[PBEsol] AlIn2BAs4 (Amm2): lowest zone-centre optic mode frequency (negative when imaginary) = 41.89 cm^-1
[PBEsol] alpha-Ta2C, (11-20) in-plane biaxial strain of -0.8%: lowest zone-centre optic mode frequency (negative when imaginary) = 130.1 cm^-1